- triclinic Sr8AuZn2 (P-1): r2SCAN meta-GGA formation energy -0.18 eV/atom
- Zn2AuInS4 (I-42m): r2SCAN meta-GGA formation energy -0.67 eV/atom
- monoclinic C10H15NO2S (P2_1): r2SCAN+rVV10 formation energy -0.21 eV/atom
- Zr2CoRh (Pmn21): r2SCAN meta-GGA formation energy -0.51 eV/atom
- trigonal BiSnTaO6 (P-31c): r2SCAN meta-GGA formation energy -2.15 eV/atom
- Zr3CoRu2 (P4/mmm): r2SCAN meta-GGA formation energy -0.58 eV/atom
- tetragonal Zr3Ru2Cu (P4/mmm): r2SCAN meta-GGA formation energy -0.51 eV/atom
- Ag5Zn2Ga2 (P-1): r2SCAN meta-GGA formation energy 0.02 eV/atom
- tetragonal YHf2Ru3 (P4/mmm): r2SCAN meta-GGA formation energy -0.70 eV/atom
- rhombohedral Ni3Te2 (R32): r2SCAN meta-GGA formation energy -0.16 eV/atom
- cubic MgCoRhAl (F-43m): r2SCAN meta-GGA formation energy -0.50 eV/atom
- tetragonal Y4CoZn3 (P4/mmm): r2SCAN meta-GGA formation energy -0.32 eV/atom